Computed values

Task: estimate the r²SCAN result for an O vacancy defect complexed with As at the Ge position in rutile germanium dioxide (P4₂/mnm) (lowest formation energy configuration for each q) (remark: not checked against measurements).
Answer: algebraically smallest eigenvalue of Pij, the elastic dipole tensor, in the +1 charge state with EF at the valence-band edge (positive if the crystal expands) -1.0 eV, intermediate principal component of the defect elastic dipole in charge state +1, Fermi energy at the valence-band maximum, positive for a defect that expands the host 3.3 eV and largest eigenvalue of the defect force-dipole tensor at charge +1, with the Fermi level at the valence band edge (positive when the defect expands the lattice) 13.6 eV